* wurtzite-type CoO(0001) surface with a bridging OH coverage of 5.7 nm⁻² (model of the native oxide of Co), reaction [C4H9S]* + MoCl5 → Cl* + [C4H9S]MoCl4 at a full inhibitor layer of butanethiol (bound by BuSH + OH* → C4H9S* + H2O; 5.7 per nm²), less one molecule per cell,, lateral cell area 1.40 nm², under 10 Pa of gas: transition-state theory on rev-vdW-DF2//r²SCAN+rVV10 (remark: not checked against measurements; in the adsorbed product the ligand only bridges to the surface; its electronic state is in doubt; other bonds change too; this method nearly closes the oxide's gap; with estimated vibrations) EA (Arrhenius) for volatile product desorption at 400 °C 0.92 eV, log10 k in s⁻¹ for the product desorption step at 400 °C 12.4
* third transition state in the aqueous cleavage of the Si-O bond of Si(OH)2-O in the ring Si(OH)2O(SiH2O)3 (a cluster model of SiO2) by H3PO4, 3 further explicit waters, etchant at 1 mol/L, associative path; at this point: Si-O breaks: ωB97M-V/SMD//B3LYP-D4 WBI(Si–O_leaving) 0.22, IAO partial charge of the central Si 1.90 e, leaving-oxygen IAO charge -0.86 e
* interstitial N₂ molecule in a-InGaO with In:Ga = 3:1, void-adjacent site where it sits as molecular N₂ in charge state 0, one N bonded to In at 2.41 Å and the other to no metal, EF at the CBM, relative to N₂ gas: r²SCAN (remark: a learned potential made the glass; not checked against measurements; without dispersion; one site in one model) formation energy in charge state 0 1.49 eV
* gas-phase ion-pair formation e⁻ + SnH2Ph → SnH2⁺ (as loosely held pieces) + Ph⁻ + e⁻: B2GP-PLYP-D3(BJ)//ωB97X-D3(BJ) (remark: not checked against measurements) thermodynamic threshold (T = 0 K) 8.79 eV
* reaction SiH3SiH2* → SiH3* + SiH2* on Mo/Si-terminated tetragonal MoSi2(110): harmonic transition-state theory on rev-vdW-DF2 (remark: this method missed its lab check on barriers) lg(k_rev/s⁻¹) at 300 °C, site-normalised, unit coverages 8.6
* the reaction AlHI2* → AlHI* + I* on Al-terminated γ-TiAl(110): r²SCAN+rVV10//rev-vdW-DF2 (remark: the same calculation in rev-vdW-DF2 missed its lab check; the slab's lower magnetic state isn't used) activation barrier relative to the adsorbed reactant 0.26 eV, transition-state level on the energy profile, with the gas-phase reactant as zero -2.23 eV
* Ta:ZrO₂, monoclinic P21/c, with Ta on 12.5% and compensating vacancies on 3.12% of the cation sites, stress-free, Zr₂₇Ta₄O₆₄ SQS supercell, one configuration: PBEsol (remark: not checked against measurements) smallest of the three pseudocubic lattice parameters 5.108 Å, intermediate pseudocubic lattice constant 5.195 Å, longest edge of the pseudocubic cell 5.269 Å
* amorphous SiO₂ surface at a coverage of 4.1 Si-CH₃ groups per nm², N atom (in a molecule with no bond to the surface; bonded to N and C) of intact adsorbed benzotriazole, adsorption density 0.69 nm⁻²: HSE06 ΔSCF on r²SCAN+rVV10 geometries (remark: its lab check passed, but had no case like this; one small patch, and a learned potential made the glass) EB(N 1s) (adsorbate-free surface E_vac = 0, calibrated to one experimental line) 404.04 eV